Computed values

Br5 Cl2 Hg2 Rb3 in No. 139 was studied in r²SCAN+rVV10, where its field gradient Vzz (Hg) equals -7.20 ×10²¹ V/m², its field gradient's asymmetry (Hg) equals 0.00, its quadrupole coupling size (Hg) equals 67.4 MHz and its highest NQR line (Hg) equals 33.7 MHz.

Within r²SCAN+U shifted to the HSE06 gap, Cr2 Mg2 O7 in No. 12 is found to have a refractive index at 589 nm of 1.52.

MgZn2-type TmRe2 was studied in DFT (r2SCAN), where its lowest plasmon equals 17.33 eV.

Within r²SCAN+rVV10 with HSE06 band edges, a native Te interstitial (Te(i)) in ordered MgTe0.25Se0.75 in No. 160 (in the growth that favours it most) (remark: further charges may be stable) is found to have a formation energy with Fermi level at valence band top (charge -2) of 5.79 eV.

Within r²SCAN with spin–orbit coupling, Hf4FeP in P4/mcc is found to have an orbital moments (spins along c, Hf) of -0.015 μB, an orbital moments (spins along a, Hf) of -0.017 μB and an orbital moments (spins along a, Fe) of 0.038 μB.

Electrons in Ge1 Hf1 Te1 in No. 129 was studied in r²SCAN with spin–orbit coupling (remark: The undoped crystal's own electrons and holes change the coefficient by 10 μV/K or more up to 10²¹ per cm³ at 300 K, up to 10²¹ at 600 K and up to 10²¹ at 900 K, and the second set's often at heavier doping and lower temperature too. Those values, of which some even have their sign reversed, hang on the overlap, and on giving electrons and holes the same relaxation time. r2SCAN can close a real gap. HSE06 gives these bands no gap), where its Seebeck coefficient at 900 K (doping 1e+21 per cm³) equals 1 μV/K.

Within DFT (r2SCAN), Cs1 Hf1 Ni1 S3 in No. 63 is found to have a states at Fermi level of 0.14 per eV per atom and an unenhanced Sommerfeld coefficient of 2.04 mJ/(mol K²).

Al2 Cr1 Ir1 in No. 225 was studied in DFT (r2SCAN), where its bulk over shear modulus equals 2.52.